optB88-vdW//r2SCAN+rVV10 run on model SiOCH: methylated a-SiO2, 2.8 Si-CH3 nm⁻², 1.4 OH nm⁻², reaction Ru(tmm)(CO)3 → Ru(tmm)(CO)2* + CO (Ru(tmm)(CO)3 = tricarbonyl(trimethylenemethane)ruthenium), 1.45 nm² supercell (remark: not checked against measurements; one patch of a glass that a learned potential made; the slab may have a lower form) finished: reaction energy (from the separated reactants to the adsorbed products) = 0.54 eV, reaction energy (from the separated reactants to the separated products) = 1.00 eV, desorption energy of the gaseous product = 0.46 eV
r2SCAN+rVV10//rev-vdW-DF2 run on *CH2CHCH + *O → *CHCHCH + *OH on Mo(110) (remark: not checked against measurements) finished: reaction energy (each species adsorbed separately) = 0.66 eV
RPBE//rev-vdW-DF2 run on CpH(ads) → Cp(ads) + H(ads) on Si-terminated TaSi2(10-12) (remark: not checked against measurements) finished: reaction energy (each species adsorbed separately) = 0.08 eV
optB88-vdW//rev-vdW-DF2 run on surface step AlH2(acac)* → AlH2* + acac* on the Ru(0001) surface, acac: acetylacetonate (remark: this method puts whole depositions too far uphill) finished: reaction energy (each species adsorbed separately) = 1.17 eV
r2SCAN+rVV10//rev-vdW-DF2 run on HCN* dissociation to CH* + N* on CN/Rh(111) with 2.0 CN species/nm², surface cell area 1.01 nm² (remark: not checked against measurements; the slab's lower magnetic state isn't used) finished: reaction energy (each species adsorbed separately) = -0.82 eV
r2SCAN+rVV10//rev-vdW-DF2 run on the reaction Ir(Cp)* + O* → Ir(cyclo[CCHCHCHCH])* + OH* on Ir(111) (remark: this method puts whole depositions too far uphill) finished: reaction energy (each species adsorbed separately) = 0.84 eV
rev-vdW-DF2//r2SCAN+rVV10 run on OH/H-terminated Si(100)-(2×1) (one of each per dimer, all OH on the same side of the dimer row), reaction O-H* + HfCl4 → O-HfCl3* + HCl, 1.18 nm² supercell (remark: not checked against measurements) finished: reaction energy (from the separated reactants to the adsorbed products) = -0.57 eV, reaction energy (from the separated reactants to the separated products) = -0.44 eV, desorption energy of the gaseous product = 0.13 eV
RPBE//r2SCAN+rVV10 run on a-Si3N4 with 4.3 NH2/nm² and 4.3 NH/nm², etch step (*N)2(*NH)Si(NH2) + HF(g) + HF(g) → (*N)(*NH)SiF(NH2) + *NH + HF(g) (HF breaking the Si-N back bond (to *N), with a second HF as the proton's relay), reaction site: Si, initial bonds to N: 1.71, 1.71, 1.81 and 1.85 Å, bond broken: 1.81 Å, cell area: 1.16 nm² (remark: not checked against measurements; one patch of a glass that a learned potential made; one site of one small amorphous model; the surface is metastable, as it has a lower form) finished: reaction energy (from the separated reactants to the separated products, at the best site found) = -1.76 eV
rev-vdW-DF2//r2SCAN+rVV10 run on bare W(110), reaction SiH(NMe2)3 → SiH(NMe2)2* + NMe2* (SiH(NMe2)3 = tris(dimethylamino)silane) at a full inhibitor layer of butanethiol (bound by BuSH → C4H9* + S* + ½ H2; 2.7 per nm²), 1.48 nm² cell (remark: not checked against measurements; the inhibitors move aside, over an unknown barrier) finished: reaction energy (from the separated reactants to the adsorbed products) = 0.77 eV
optB88-vdW//rev-vdW-DF2 run on Br* + SiH4* → HBr* + SiH3* on Si-terminated Mo3Si(110) (remark: not checked against measurements) finished: reaction energy (each species adsorbed separately) = 1.19 eV
optB88-vdW//rev-vdW-DF2 run on conversion of cyclo[CH2CH2CH2CHCH]* to cyclo[CH2CH2CHCHCH]* + H* over IrSi(011) (Si-terminated, axes chosen so that b < a < c) (remark: not checked against measurements) finished: reaction energy (each species adsorbed separately) = -0.07 eV
r2SCAN+rVV10 run on bare TiN(111), ending in Ti, etch step XeF2(g) → F (on 3 Ti) + XeF (near the surface, with no covalent bond to it) (XeF2 breaking its Xe-F bond), 0.93 nm² surface cell (remark: not checked against measurements; its electronic state is in doubt; r2SCAN+rVV10's magnetism here may be an artefact) finished: reaction energy (from the separated reactants to the product) = -5.50 eV